DFT results

CoO₈Cl₂ in R3̄, nanosheet, thickness of 2 layers / DFT-LDA / largest spin moment on one atom 2.544 μB
Pd₂LuSi(100) surface in Pnma, film thickness 3.6 Å / r²SCAN / calculated band gap 0.00 eV
CaBaAs₂(112̄0) surface in P6̄m2, film thickness 7.1 Å / r2SCAN+D4 (remark: doubtful: the cells may differ in a second way, such as a distortion that only some of them made, so their differences needn't come from the stated change) / work function 2.67 eV
Ag₄AuPd(100) surface in C2/m, film thickness 17.0 Å / v2-sregTM / density of states within about 0.2 eV of the Fermi level 0.276 states/eV per atom
CuKS(001) surface in Pnma, film thickness 12.4 Å / r2SCAN+D3(BJ)-ATM / surface energy 0.45 J/m2
ScLa₂Ge₂(100) surface in P4/mbm, film thickness 7.5 Å / HSE / density of states within about 0.2 eV of the Fermi level 0.901 states/eV per atom
TaAgS₃ in Cmcm, Pt-for-Ag substitution (Pt_Ag), 1/6 substitution / optB88-vdW (remark: doubtful: it includes the strain energy of another functional's geometry) / substitution energy 1.15 eV
InGa3TeSe2S in Pm / rev-vdW-DF2 / volume 26.9 Å³/atom
Sn₂ZnSr(010) surface in P2₁/m, film thickness 13.5 Å / r²SCAN / work function 3.78 eV
NiAuSb in F4̄3m / DFT-LDA (remark: doubtful: it includes the strain energy of another functional's geometry) / formation energy -0.11 eV/atom
BaTiH4 in R-3m, neutral Ba vacancy, 42-atom cell / r²SCAN (remark: doubtful: the cells may differ in a second way, such as a distortion that only some of them made, so their differences needn't come from the stated change) / density of states within about 0.4 eV of the Fermi level 0.100 states/eV per atom
IrMoZrHf(110) surface in F4̄3m, film thickness 6.9 Å / TASK / density of states within about 0.2 eV of the Fermi level 1.012 states/eV per atom
Al₄MoTi in Imma / r²SCAN / lattice constant a 3.778 Å / lattice constant b 4.028 Å / lattice constant c 24.22 Å / density 4.536 g/cm³ / mean distance to the nearest neighbour 2.647 Å / shortest distance between two atoms 2.599 Å
PNF₂ in Cmc2₁, Sn-for-P substitution (Sn_P), 1/8 substitution / LAK / calculated widest gap near the Fermi level 3.582 eV / calculated gap between filled and empty levels 0.704 eV
Ga₄YbMg(112̄0) surface in P6̄m2, film thickness 8.7 Å / GGA-PBEsol / work function 4.04 eV
huntite-type Fe₃LaB₄O₁₂, S-for-O substitution (S_O) (site 3 of 3), dopant: S, 4.17% / GGA-PBEsol (remark: not the ground state) / net spin moment of the cell 30 μB / largest spin moment on one atom 3.931 μB